DFT results

Q: What does PBE give for the (11-20) surface of copper chromium diselenide (R3m) (film thickness 3.6 Å)?
A: The work function is 4.63 eV.

Q: What does PBE0@PBE give for a 2D form of indium(I) iodide (Cmcm) (number of layers: 3)?
A: The ionization potential (IP) is 5.34 eV.

Q: What does PBEsol give for the (10-10) surface of wurtzite aluminum nitride (P6_3mc) (film thickness 13.5 Å)?
A: The E_surf is 2.32 J m-2.

Task: estimate the PBE0@PBE result for a 2D form of ordered GaSe0.5S0.5 (Cm) (number of layers: 1).
Answer: theoretical band gap Eg 3.76 eV

Q: What does PBE give for Al2Co (I4/mmm)?
A: The V/N is 12.9 Å3/atom.

Task: estimate the HSE06@PBE result for the (100) surface of FPPbZn (P4/nmm) (film thickness 7.9 Å).
Answer: ionization potential (IP) 5.09 eV

Task: estimate the PBEsol result for the (11-20) surface of Ga2NP (P3m1) (7.0 Å film).
Answer: ionization potential (IP) 5.33 eV

Experiment gives BN (cubic, F-43m) an electron affinity of -0.3 eV.
Task: estimate the HSE03 result for the (110) surface of cubic boron nitride (film thickness 6.4 Å).
Answer: electron affinity (EA) 3.97 eV

Q: What does PBEsol give for phosphorus at the selenium position (PSe) in a sheet of hafnium diselenide (biaxial strain ε∥ = -0.8%, P doping level 12.5%)?
A: The work function is 5.95 eV.

Task: estimate the r2SCAN result for the (11-20) surface of GaInPSb (P3m1) (film thickness 6.3 Å).
Answer: electron affinity (EA) 4.64 eV

Q: What does PET-OMat-S (machine-learned potential) give for a neutral platinum vacancy (VPt) in PtSi2Zr (Pmc2_1) (relative to the pure elements, supercell of 32 atoms) (remark: doubtful: it relaxed to a cell whose proportions differ from the given one's by over 8%)?
A: The defect formation enthalpy ΔHf is 2.46 eV.

Q: What does r2SCAN give for vanadium at the titanium position (site 2 of 3) in Al8Ti3W (Amm2) (1 in every 9 substituted)?
A: The density of states within about 0.4 eV of the Fermi energy is 0.481 states/eV per atom.

Task: estimate the PBEsol result for the (110) surface of NbSi4Ti (F222) (film thickness 4.1 Å).
Answer: work function 4.19 eV

Q: What does LDA give for a (111)-oriented slab of Co3Ti (thickness: approx. 8 Å)?
A: The density of states within about 0.2 eV of the Fermi energy is 1.393 states/eV per atom, the degree of spin polarisation around EF is -26.51 % and the maximum spin magnetic moment on a single atom is 1.080 μ_B.

Measurements on bulk AlSb (F-43m) find a smallest direct gap of 2.3 eV (300 K).
Q: What does HSE06@PBE give for the (110) surface of zincblende aluminum antimonide (film thickness 17.6 Å)?
A: The theoretical Eg^dir is 1.829 eV.

Q: What does PBE0@PBE give for the (010) surface of ordered In0.5Al0.5N (Pmc2_1) (film thickness 17.4 Å)?
A: The electron affinity (EA) is 3.66 eV.

Task: estimate the r2SCAN result for molybdenum at the zirconium position (MoZr) in C15b Ni5Zr (1 in every 4 substituted) (remark: doubtful).
Answer: net magnetic moment of the simulation cell (spin only) 4.656 μ_B

Task: estimate the LDA result for O8ScSi2Ta (I-4m2).
Answer: Hill shear modulus 113.2 GPa, aggregate Young's modulus Y (VRH) 294.3 GPa, elastic constant C11 462.6 GPa and elastic constant C12 86.76 GPa

Q: What does RPBE give for neutral antisite indium on the copper sublattice (InCu) in Cu2InO4Sc (P-3m1) (relative to the pure elements, supercell of 32 atoms) (remark: doubtful: it includes the strain energy of another functional's geometry)?
A: The defect formation enthalpy ΔHf is 1.19 eV.

Task: estimate the r2SCAN result for cadmium at the indium position (CdIn) in Al2GaInSb4 (P222) (25% Cd substitution).
Answer: density of states within about 0.4 eV of the Fermi energy 0.333 states/eV per atom

Q: What does PBE0@PBE give for the (001) surface of orthorhombic barium chloride (Pnma) (film thickness 9.4 Å)?
A: The theoretical band gap Eg is 7.26 eV.

Q: What does PET-MAD-S 1.6 (machine-learned potential) give for the (010) surface of tantala (Pmmn) (film thickness 13.0 Å)?
A: The E_surf is 0.78 J m-2.

Task: estimate the PBE+D3 result for the (010) surface of ordered Sr0.25Ca0.75O (C2/m) (film thickness 8.6 Å).
Answer: electron affinity (EA) 1.35 eV

Task: estimate the PW91 result for Ba6GeI4Si (Fdd2).
Answer: hole effective mass (harmonic mean over directions) 2.511 m_e